Calculated properties

Crystal  Theory  Remark  Result
Pm-3m LaZn(111) on Fm-3m CaF2(111), fit 3  r²SCAN+rVV10 with HSE06 band edges  this method failed a lab check: a barrier's change between two metals on one substrate  n-type Schottky barrier 2.24 eV; p-type Schottky barrier 7.25 eV
boron suboxide (0001)/trigonal silica(10-10) heterojunction, lattice match 2  r²SCAN+rVV10 with HSE06 band edges  -  band offset VBM(B6O) − VBM(SiO2) 2.48 eV; band offset CBM(B6O) − CBM(SiO2) -2.58 eV
CaPtO3(011)/copper gallium sulfide (110) heterojunction, lattice match 2  r²SCAN+rVV10 with HSE06 band edges  -  band offset VBM(CaPtO3) − VBM(CuGaS2) -0.510 eV; band offset CBM(CaPtO3) − CBM(CuGaS2) 0.415 eV
Pm-3m TlBr(100) on I41/amd TiO2(112)  r²SCAN+rVV10  -  ideal work of separation (W_sep) 0.286 J m-2; minimum interfacial distance 2.82 Å; interface dipole potential -0.822 eV
Cd(0001) on MgCO3(10−14) (calcite structure)  r²SCAN+rVV10 with HSE06 band edges  -  n-type Schottky barrier 2.31 eV
LaOBr on GaS  HSE06 with r²SCAN's spin-orbit shift  -  theoretical bandgap of GaS 3.30 eV; theoretical bandgap of LaOBr 5.54 eV
interface of In0.1875Ga0.8125As with Al0.875Ga0.125As0.1875P0.8125 (substrate: GaAs(001))  HSE06 + SOC  -  band offset CBM(Al0.875Ga0.125As0.1875P0.8125) − CBM(In0.1875Ga0.8125As) -0.0298 eV; band offset VBM(In0.1875Ga0.8125As) − VBM(Al0.875Ga0.125As0.1875P0.8125) 0.839 eV; theoretical bandgap of In0.1875Ga0.8125As 1.03 eV; theoretical bandgap of Al0.875Ga0.125As0.1875P0.8125 1.84 eV
film of AlTi4N3(0001) on copper(111), lattice match 3  r²SCAN+rVV10  -  ideal work of separation (W_sep) 4.32 J m-2; minimum interfacial distance 2.42 Å; contact potential difference V_CPD -0.0535 eV
β-Al0.5Ga1.5O3/β-Al0.75In0.5Ga0.75O3 on β-Ga2O3(001)  a dielectric-dependent hybrid + SOC  this method failed a lab check: barrier for holes  band offset VBM(β-Al0.5Ga1.5O3) − VBM(β-Al0.75In0.5Ga0.75O3) -0.0895 eV
monolayer TiS3 on NbC(100)  r²SCAN+rVV10 with HSE06 band edges  the sheet didn't stay whole; this method failed a lab check: a barrier's change between two contacts, against spectra  n-type Schottky barrier 0.107 eV; p-type Schottky barrier 1.01 eV
1L-platinum diselenide/1L-PtSTe  r²SCAN+rVV10 with HSE06 band edges  -  band offset CBM(PtSe2) − CBM(PtSTe) -0.148 eV
Si0.875Ge0.125/Si on Si(110)  HSE06 + SOC  -  band offset CBM(Si) − CBM(Si0.875Ge0.125) -0.0320 eV; band offset VBM(Si0.875Ge0.125) − VBM(Si) 0.139 eV; theoretical bandgap of Si0.875Ge0.125 1.02 eV; theoretical bandgap of Si 1.12 eV